DFT results

crystal; space group; functional; result
TiNb2Mo; F-43m; r2SCAN; "density of states within about 0.2 eV of the Fermi level 1.461 states/eV per atom; mean Fermi velocity 4.543 10⁵ m/s; Drude plasma energy (mean over directions) 7.574 eV; resistivity times mean free path, ρλ (mean over directions) 4.582 10⁻¹⁶ Ω m²"
trigonal AgF6KSn; P312, no. 149; BLYP; bulk modulus 25 GPa
HfZrS2Te2; P-3m1; rVV10; volume 26.8 Å³/atom
rhombohedral Hg2Se5Zn3; R3m, no. 160; PET-MAD-S 1.6 (machine-learned potential); lowest optical phonon at the zone centre (negative if imaginary) 18.37 cm⁻¹